First-principles data

According to PET-OMat-S (machine-learned potential), V5C4N [R-3m, no. 166] has a V/N of 9.0 Å^3/atom.